Simulation summary

adsorbate-free Ta(110), surface Ta atom (bonded to H and 10 Ta; level with the adsorbate-free surface's top heavy atom; one of 2 alike) beside the adsorbed product of the step NH3 → NH2* + H* (NH3 dissociates at a bond to H), coverage 0.81 per nm²; r2SCAN ΔSCF on r2SCAN+rVV10 geometries (remark: the product may have lower forms); EB(Ta 4f7/2) (EF = 0, calibrated to one experimental line): 21.94 eV; Ta 4f7/2 CLS relative to the substrate component: 0.38 eV; Ta 4f7/2 CLS in the initial-state approximation, relative to the substrate peak: 0.46 eV; final-state term of ΔEB(Ta 4f7/2) relative to the substrate peak: -0.08 eV
clean c-TaN(100) with a distorted structure, surface Ta atom (bonded to 5 N, and to N of the adsorbate; 0.5 Å below the adsorbate-free surface's top heavy atom; one of 3 alike) beside intact adsorbed Zr(NEtMe)4, coverage 0.65 per nm²; r2SCAN ΔSCF on r2SCAN+rVV10 geometries (remark: its lab check passed, but had no case like this; the thin slab distorts; the surface is metastable, as it has a lower form; the slab is probably too thin, so it may be 0.4 eV off; its calibration, in a metal, may not carry over); EB(Ta 4f7/2) (EF = 0, calibrated to one experimental line): 23.96 eV